Calculated properties

anatase TiO2 [I41/amd], F on O's site next to Y on Ti's site | HSE06 hybrid DFT | pairing energy (EF = Ev + Eg/2, > 0 is attractive): 0.50 eV | pairing energy (n-type limit, EF = Ec, > 0 is attractive): 0.50 eV | pairing energy (neutral pair from neutral constituents, > 0 is attractive): 3.21 eV
monoclinic HfO2 [P21/c], Lu on Hf's site next to Si on Hf's site | PBE0 (remark: the host may rearrange around Lu_Hf–Si_Hf(+1)) | pairing energy (Lu_Hf× + Si_Hf• → (Lu_Hf–Si_Hf)•, > 0 is attractive): 0.61 eV
4H-SiC, Mg_Si-P_C associate | HSE06 hybrid DFT | pairing energy (Mg_Si• + P_C• → (Mg_Si–P_C)••, > 0 is attractive): 0.28 eV | pairing energy (Mg_Si× + P_C• → (Mg_Si–P_C)•, > 0 is attractive): 0.53 eV | pairing energy (Mg_Si′ + P_C• → (Mg_Si–P_C)×, > 0 is attractive): 0.78 eV | pairing energy (Mg_Si′′ + P_C• → (Mg_Si–P_C)′, > 0 is attractive): 1.07 eV
w-AlN, O_N-N_i associate | HSE06 hybrid DFT (remark: O_N–N_i(-2) has rearranged away from the named sites) | pairing energy (n-type limit, EF = Ec, > 0 is attractive): 3.71 eV